Computed values

When CsCr2F6 (Imma) is calculated with r²SCAN+U, the calculated density is 4.03 g cm⁻³ and the energy above the lowest-energy combination of other phases is -2 meV per atom.
We ran PBE on LiMnGe (F-43m) and found that its calculated density is 4.26 g cm⁻³, its energy above the lowest-energy combination of other phases is 268 meV per atom, its cohesive energy is 3.05 eV per atom and its N(EF) is 0.52 per eV per atom.
We ran r²SCAN+rVV10 on CsLiMn2Sb2 (P4mm) and found that its calculated density is 4.56 g cm⁻³ and its cohesive energy is 2.97 eV per atom.
We ran r2SCAN on LiBiNi2O6 (R3) and found that its calculated density is 6.89 g cm⁻³, its energy above the lowest-energy combination of other phases is 95 meV per atom and its cohesive energy is 4.20 eV per atom.
We ran r2SCAN on LaCo2B2C (I4/mmm) and found that its calculated density is 6.85 g cm⁻³, its energy above the lowest-energy combination of other phases is 111 meV per atom, its cohesive energy is 5.85 eV per atom and its N(EF) is 0.35 per eV per atom.
We ran r2SCAN on Cs2Au2CdAs2 (C2/m) and found that its calculated density is 5.50 g cm⁻³ and its cohesive energy is 2.66 eV per atom.
We ran r²SCAN+rVV10 on Na2BaSn (P63/mmc) and found that its calculated density is 3.37 g cm⁻³, its energy above the lowest-energy combination of other phases is 99 meV per atom, its cohesive energy is 2.33 eV per atom and its N(EF) is 0.09 per eV per atom.
We ran r²SCAN+rVV10 on Ba4SrTl2Bi (I4/mcm) and found that its calculated density is 6.27 g cm⁻³, its energy above the lowest-energy combination of other phases is 3 meV per atom, its cohesive energy is 2.94 eV per atom and its N(EF) is 0.33 per eV per atom.